Simulation summary

- In-Ga-Zn oxide (amorphous, 3:2:1 metal atomic ratio), In atom (bonded to 6 O at 2.04 to 2.39 Å), defect-free, melt-quenched sample 5: LAK on r2SCAN geometries (remark: such values missed their lab check, which had only other elements; a learned potential made the glass) indium-115 quadrupolar coupling C_Q -271 MHz
- In-Ga-Zn oxide (amorphous, 2:3:1 metal atomic ratio), In atom (bonded to 6 O; 3.96 Å from the defect) at an O vacancy (charge +2; the missing O was bonded to 2 In and 2 Ga; nearest metals Ga at 2.4 Å, In at 2.5 Å, Ga at 2.6 Å, In at 2.9 Å and In at 3.6 Å): HSE06 on r2SCAN geometries (remark: such values missed their lab check, which had only other elements; a learned potential made the glass) indium-115 quadrupolar coupling C_Q 251 MHz